MgHf2In (C2/m) by PET-OMAD-S (machine-learned potential) => highest phonon frequency at q = 0 for the cell used in the calculation 261.0 cm^-1
Hg₃ZnSeTe₃ (Cm) by DFT-PBEsol => highest phonon frequency at q = 0 for the cell used in the calculation 187.4 cm^-1
MgZn₃Ge₄As₈ (P1) by DFT-HSE06 => highest phonon frequency at q = 0 for the cell used in the calculation 313.9 cm^-1, energy relative to the composition-weighted average of ZnGeAs₂ and MgGeAs₂ in their Pna21 forms 5.350 meV/atom
Li₂TeI₃Br₃ (Cm) by HSE06+D3 => highest phonon frequency at q = 0 for the cell used in the calculation 260.4 cm^-1, energy relative to the composition-weighted average of Li₂TeI₆ and Li₂TeBr₆ in their P3̄1m forms 5.685 meV/atom
MgPt2Co (C2/m) by MACE-MPA-0 (machine-learned potential) => highest phonon frequency at q = 0 for the cell used in the calculation 336.5 cm^-1
ordered Mg₀.₅Zn₀.₅Cl₂ (I4̄) by DFT-r2SCAN => highest phonon frequency at q = 0 for the cell used in the calculation 372.7 cm^-1
lanthanum aluminum indium telluride (La₂AlIn₃Te₆) (Cm) by PET-OMat-S (machine-learned potential) => highest phonon frequency at q = 0 for the cell used in the calculation 209.2 cm^-1
magnesium aluminum fluoride (MgAl₂F₈) (C2/m) by PET-MAD-S 1.6+D3(BJ) (machine-learned potential) => highest phonon frequency at q = 0 for the cell used in the calculation 847.8 cm^-1
Ni2AgAl (Fmmm) by SevenNet-0 (machine-learned potential) => highest phonon frequency at q = 0 for the cell used in the calculation 310.4 cm^-1
Cs₂Sn₂Br₃Cl₂I (Amm2) by SevenNet-l3i5 (machine-learned potential) (remark: doubtful) => highest phonon frequency at q = 0 for the cell used in the calculation 145.4 cm^-1
AlInSe2 (Cm) by MACE-MPA-0 (machine-learned potential) => highest phonon frequency at q = 0 for the cell used in the calculation 308.5 cm^-1
ordered Al₁.₅Ga₀.₅O₃ (Pc) by DFT-r2SCAN => highest phonon frequency at q = 0 for the cell used in the calculation 794.9 cm^-1, energy relative to the composition-weighted average of Ga₂O₃ and Al₂O₃ in their Pbcn forms 2.676 meV/atom
silver manganese indium telluride (AgMnInTe₃) (P1), +3% equibiaxial strain in (100), other strain components zero by PET-OMat-S (machine-learned potential) => highest phonon frequency at q = 0 for the cell used in the calculation 170.7 cm^-1, strain energy 13.93 meV/atom, mean biaxial stress (tension positive) 2.068 GPa
potassium gallium cobalt oxide (K₂GaCoO₄) (Pm) by DFT-r2SCAN => highest phonon frequency at q = 0 for the cell used in the calculation 682.2 cm^-1, largest atomic spin magnetic moment 1.708 μB
actinium copper fluoride (AcCuF₆) (C2/m), P = 5 GPa by DFT-HSE06 => highest phonon frequency at q = 0 for the cell used in the calculation 613.8 cm^-1, largest atomic spin magnetic moment 1.312 μB
Si₂CGe (Fmm2) by DFT-PBEsol (remark: doubtful: differences from other cells or methods may come from unequal k-meshes, smearings or other settings) => highest phonon frequency at q = 0 for the cell used in the calculation 688.8 cm^-1
NaAgSeTe₂ (C2/c) by PET-OMat-S (machine-learned potential) => highest phonon frequency at q = 0 for the cell used in the calculation 178.1 cm^-1
BiSbS2Br2 (P-1) by r2SCAN+D3(BJ) => highest phonon frequency at q = 0 for the cell used in the calculation 323.6 cm^-1, energy relative to the composition-weighted average of SbSBr and BiSBr in their C2/m forms -8.442 meV/atom
Sr₂MnZnO₂Se₂ (Cm), lattice fixed to that of Sr₂MnZnO₂S₂ by DFT-PBEsol => highest phonon frequency at q = 0 for the cell used in the calculation 638.2 cm^-1, largest atomic spin magnetic moment 3.453 μB
Te₃SeO₈ (Ama2) by MACE-MPA-0+D3(BJ) (machine-learned potential) => highest phonon frequency at q = 0 for the cell used in the calculation 799.3 cm^-1
Mg₃ZnSi₂O₈ (Cm) by DFT-r2SCAN => highest phonon frequency at q = 0 for the cell used in the calculation 879.7 cm^-1
lead tungsten oxide (PbWO₃) (Pm3̄m) by PET-OMAD-S (machine-learned potential) => highest phonon frequency at q = 0 for the cell used in the calculation 701.0 cm^-1
CsKMnF₂Cl₄ (I4̄m2) by PBEsol+U => highest phonon frequency at q = 0 for the cell used in the calculation 616.4 cm^-1, largest atomic spin magnetic moment 3.153 μB
K₃RbSnGeAs₄ (P1) by DFT-HSE06 => highest phonon frequency at q = 0 for the cell used in the calculation 256.9 cm^-1, energy relative to the composition-weighted average of K₃RbGe₂As₄ and K₃RbSn₂As₄ in their Cm forms 4.557 meV/atom